Simulation summary

Zr2InN in P63/mmc, +0.75% biaxial strain in the (0001) plane | PET-OMat-S (machine-learned potential) | energy relative to the unstrained cell: 1.493 meV/atom | mean in-plane stress, positive in tension: 1.769 GPa
B2 AuMg in Pm-3m, +1.5% biaxial strain in the (001) plane | EAM (force field) | energy relative to the unstrained cell: -1.373 meV/atom | mean in-plane stress, positive in tension: -0.729 GPa
SnSi7 in I-42m, -3% biaxial strain in the (001) plane | PBEsol | energy relative to the unstrained cell: 19.16 meV/atom | mean in-plane stress, positive in tension: -4.861 GPa
Ru2RhNiAl4 in Pmm2, under uniaxial strain of -3% in the [100] direction | MACE-MPA-0 (machine-learned potential) | energy relative to the unstrained cell: 9.971 meV/atom | uniaxial stress, positive in tension: -8.245 GPa
B5N2P2As in I-4m2, under uniaxial strain of -3% in the [001] direction | r2SCAN | energy relative to the unstrained cell: 11.30 meV/atom | uniaxial stress, positive in tension: -12.15 GPa
stannite Cu2ZnSnSe4, +2% (110) biaxial strain | r2SCAN | energy relative to the unstrained cell: 6.581 meV/atom | mean in-plane stress, positive in tension: 2.253 GPa
RuAsP in Pmn21, +3% (001) biaxial strain | r2SCAN | energy relative to the unstrained cell: 34.19 meV/atom | mean in-plane stress, positive in tension: 11.11 GPa
In2Al3P4Sb in R3m, -1% (11-20) biaxial strain | GFN1-xTB (tight binding) | energy relative to the unstrained cell: 1.011 meV/atom | mean in-plane stress, positive in tension: -0.711 GPa
Zn4S3Te in R3m, under uniaxial strain of -1.5% in the [0001] direction | PBEsol | energy relative to the unstrained cell: 1.638 meV/atom | uniaxial stress, positive in tension: -1.639 GPa
LuCuO2 in P63/mmc, -0.5% (10-10) biaxial strain | PBEsol | energy relative to the unstrained cell: 0.646 meV/atom | mean in-plane stress, positive in tension: -1.455 GPa
GaAlB2N4 in R3m, +1% biaxial strain in the (0001) plane | mBEEF | energy relative to the unstrained cell: 2.491 meV/atom | mean in-plane stress, positive in tension: 5.957 GPa
TiPd2 in I4/mmm, under uniaxial strain of +1% in the [100] direction | PET-OMAD-S (machine-learned potential) | energy relative to the unstrained cell: -0.250 meV/atom | uniaxial stress, positive in tension: -0.439 GPa